Calculated properties

tetragonal α-cristobalite SiO₂(101) slab covered by 2.4 OSi(CH3)3 and 2.4 OH per nm², etch step (*O)Si(CH3)3 + HF(g) + NH3(g) → (*O)SiF(CH3)2 + CH4(g) + NH3(g) (HF replacing CH3, with NH3 as the proton's relay), A = 1.63 nm² per surface cell
functional: r2SCAN+rVV10
TS Bader partial charge on the reacting Si atom: 3.11 e
TS Bader partial charge on the reacting C atom: -0.59 e
TS Bader partial charge on the reacting F atom: -0.89 e
TS Bader partial charge on the reacting N atom: -1.06 e